DFT results

1. TaNb2Au2 (space group I4/mmm, no. 139): r2SCAN states at the Fermi level per eV per atom of its element (Ta 5d) 0.52, states at the Fermi level per eV per atom of its element (Nb 4d) 1.05, states at the Fermi level per eV per atom of its element (Au 5d) 0.11
2. LaNi2Ge3 (space group I4/mmm, no. 139): r2SCAN states at the Fermi level per eV per atom of its element (La 5d) 0.68, states at the Fermi level per eV per atom of its element (La 4f) 0.086, states at the Fermi level per eV per atom of its element (Ni 3d) 0.59, states at the Fermi level per eV per atom of its element (Ge 4s) 0.035, states at the Fermi level per eV per atom of its element (Ge 4p) 0.29
3. MgTi2FeIr2Al2 (space group P-4m2, no. 115): r2SCAN states at the Fermi level per eV per atom of its element (Ti 3d) 0.50, states at the Fermi level per eV per atom of its element (Fe 3d) 1.38, states at the Fermi level per eV per atom of its element (Ir 5d) 0.29, states at the Fermi level per eV per atom of its element (Al 3p) 0.23
4. Y6Co2Ga (space group Immm, no. 71): r2SCAN states at the Fermi level per eV per atom of its element (Y 4d) 0.56, states at the Fermi level per eV per atom of its element (Co 3d) 0.69, states at the Fermi level per eV per atom of its element (Ga 4s) 0.022, states at the Fermi level per eV per atom of its element (Ga 4p) 0.21
5. CaLa4Se5 (space group I4/m): r2SCAN+rVV10 states at the Fermi level per eV per atom of its element (Ca 3d) 0.25, states at the Fermi level per eV per atom of its element (La 5d) 0.82, states at the Fermi level per eV per atom of its element (La 4f) 0.19, states at the Fermi level per eV per atom of its element (Se 4p) 0.057
6. Hf2Zr4C3Sb3 (space group C2/c, no. 15): r2SCAN states at the Fermi level per eV per atom of its element (Hf 5d) 0.49, states at the Fermi level per eV per atom of its element (Zr 4d) 0.57, states at the Fermi level per eV per atom of its element (C 2p) 0.094, states at the Fermi level per eV per atom of its element (Sb 5s) 0.023, states at the Fermi level per eV per atom of its element (Sb 5p) 0.56
7. MgAu2ZnAl (space group P3m1, no. 156): r2SCAN states at the Fermi level per eV per atom of its element (Au 5d) 0.048, states at the Fermi level per eV per atom of its element (Zn 3d) 0.006, states at the Fermi level per eV per atom of its element (Al 3p) 0.42
8. YSc2PdO (space group P4/mmm, no. 123): r2SCAN states at the Fermi level per eV per atom of its element (Y 4d) 1.04, states at the Fermi level per eV per atom of its element (Sc 3d) 1.42, states at the Fermi level per eV per atom of its element (Pd 4d) 0.30, states at the Fermi level per eV per atom of its element (O 2p) 0.024
9. Ag2NiV2Te6 (space group P-1, no. 2): r2SCAN+rVV10 states at the Fermi level per eV per atom of its element (Ag 4d) 0.011, states at the Fermi level per eV per atom of its element (Ni 3d) 0.093, states at the Fermi level per eV per atom of its element (V 3d) 0.46, states at the Fermi level per eV per atom of its element (Te 5s) 0.005, states at the Fermi level per eV per atom of its element (Te 5p) 0.19
10. Sc8Ru2Ga (space group Imm2, no. 44): r2SCAN states at the Fermi level per eV per atom of its element (Sc 3d) 0.71, states at the Fermi level per eV per atom of its element (Ru 4d) 0.25, states at the Fermi level per eV per atom of its element (Ga 4s) 0.018, states at the Fermi level per eV per atom of its element (Ga 4p) 0.15
11. Ag2AsTeS4 (space group P1, no. 1): r2SCAN+rVV10 states at the Fermi level per eV per atom of its element (Ag 4d) 0.17, states at the Fermi level per eV per atom of its element (As 4s) 0.022, states at the Fermi level per eV per atom of its element (As 4p) 0.075, states at the Fermi level per eV per atom of its element (Te 5s) 0.014, states at the Fermi level per eV per atom of its element (Te 5p) 0.35, states at the Fermi level per eV per atom of its element (S 3p) 0.25
12. Ba2RhCuZn6 (space group Fm-3m, no. 225): r2SCAN states at the Fermi level per eV per atom of its element (Ba 5d) 0.89, states at the Fermi level per eV per atom of its element (Rh 4d) 0.35, states at the Fermi level per eV per atom of its element (Cu 3d) 0.038, states at the Fermi level per eV per atom of its element (Zn 3d) 0.005
13. Ti2ZnAl3 (space group Cmmm, no. 65): r2SCAN states at the Fermi level per eV per atom of its element (Ti 3d) 1.05, states at the Fermi level per eV per atom of its element (Zn 3d) 0.018, states at the Fermi level per eV per atom of its element (Al 3p) 0.15
14. Y6Zn5In (space group Immm, no. 71): r2SCAN states at the Fermi level per eV per atom of its element (Y 4d) 1.34, states at the Fermi level per eV per atom of its element (Zn 3d) 0.023, states at the Fermi level per eV per atom of its element (In 5s) 0.028, states at the Fermi level per eV per atom of its element (In 5p) 0.32
15. YMg5Pt6 (space group P2/m): r2SCAN states at the Fermi level per eV per atom of its element (Y 4d) 0.45, states at the Fermi level per eV per atom of its element (Pt 5d) 0.12
16. HfPt5Zn4 (space group P4/mmm, no. 123): r2SCAN states at the Fermi level per eV per atom of its element (Hf 5d) 0.71, states at the Fermi level per eV per atom of its element (Pt 5d) 0.31, states at the Fermi level per eV per atom of its element (Zn 3d) 0.008
17. Zr2Fe3Al (space group R-3m, no. 166): r2SCAN states at the Fermi level per eV per atom of its element (Zr 4d) 0.99, states at the Fermi level per eV per atom of its element (Fe 3d) 0.57, states at the Fermi level per eV per atom of its element (Al 3p) 0.30
18. ThPa3O8 (space group R-3m): r2SCAN states at the Fermi level per eV per atom of its element (Th 6d) 0.052, states at the Fermi level per eV per atom of its element (Th 5f) 0.079, states at the Fermi level per eV per atom of its element (Pa 6d) 0.050, states at the Fermi level per eV per atom of its element (Pa 5f) 1.61, states at the Fermi level per eV per atom of its element (O 2p) 0.021
19. Rb4K3F8 (space group C2/m, no. 12): r2SCAN states at the Fermi level per eV per atom of its element (F 2p) 1.79
20. Ag3Ga5 (space group Pmm2, no. 25): r2SCAN states at the Fermi level per eV per atom of its element (Ag 4d) 0.052, states at the Fermi level per eV per atom of its element (Ga 4s) 0.12, states at the Fermi level per eV per atom of its element (Ga 4p) 0.27
21. CaMgPt (space group Pnma, no. 62): r2SCAN states at the Fermi level per eV per atom of its element (Ca 3d) 0.26, states at the Fermi level per eV per atom of its element (Pt 5d) 0.10
22. YCu2P2 (space group P-3m1, no. 164): r2SCAN states at the Fermi level per eV per atom of its element (Y 4d) 0.31, states at the Fermi level per eV per atom of its element (Cu 3d) 0.32, states at the Fermi level per eV per atom of its element (P 3p) 0.60
23. YSc3Rh4 (space group R-3m): r2SCAN states at the Fermi level per eV per atom of its element (Y 4d) 0.23, states at the Fermi level per eV per atom of its element (Sc 3d) 0.24, states at the Fermi level per eV per atom of its element (Rh 4d) 0.27
24. La3Pd3Si (space group C2/m, no. 12): r2SCAN states at the Fermi level per eV per atom of its element (La 5d) 0.92, states at the Fermi level per eV per atom of its element (La 4f) 0.086, states at the Fermi level per eV per atom of its element (Pd 4d) 0.14, states at the Fermi level per eV per atom of its element (Si 3p) 0.43